First-principles data

Formula & Space group & Case & Theory & Remark & Result \\
\hline
diamond cubic silicon & Fd-3m, no. 227 & Co(i) center & r2SCAN with HSE06 band edges & a lower state may be missing & most positive stable charge state 1 e \\
beta-gallium oxide & C2/m, no. 12 & F(i) center & DD-RSH-CAM & a lower state may be missing; the guest may have taken a host atom's site; the carriers may be the host's own; a charge may not be stable; this method missed its lab check & most positive stable charge state 3 e \\
zinc-blende indium phosphide & - & Mn(i) center & r2SCAN+rVV10 with HSE06 band edges & a lower state may be missing; a further charge may be stable & most positive stable charge state 2 e; lower end of the stable charge-state range 0.00 e \\
zinc-blende aluminum arsenide & - & vanadium substitutional on Al & HSE06 hybrid DFT & this method missed its lab check & most positive stable charge state 0.00 e; lower end of the stable charge-state range -1 e \\